Computed values

When YCo3Ni2 (space group P6/mmm) is calculated with r²SCAN + SOC, the MAE/V is 2.64 MJ/m³, the magnetic anisotropy energy (MAE) is 0.27 meV per magnetic atom, the anisotropy field is 8.0 T, the magnetic hardness parameter √(K/(μ₀M_s²)) is 2.20 and the theoretical maximum energy product is 136 kJ/m³.
When TiMn2Pt9 (space group P4/mmm) is calculated with r²SCAN + SOC, the MAE/V is -1.04 MJ/m³ and the magnetic anisotropy energy (MAE) is -0.59 meV per magnetic atom.
When MnNi2Rh (space group I-4m2) is calculated with r²SCAN + SOC, the MAE/V is -1.11 MJ/m³ and the magnetic anisotropy energy (MAE) is -0.17 meV per magnetic atom.
We ran r²SCAN + SOC on Hf2Co2Sn (space group Cmmm) and found that its MAE/V is 0.51 MJ/m³ and its magnetic anisotropy energy (MAE) is 0.14 meV per magnetic atom.